| formula | space group | system | method | ⟨d(C–N)⟩ over 3 N neighbors of the defect C [angstrom] |
|---|---|---|---|---|
| β-Si3N4 | P63/m | C on Si's site next to Hf on Si's site, charge +1, C1 symmetry | RPBE at r2SCAN's lattice | 1.374 |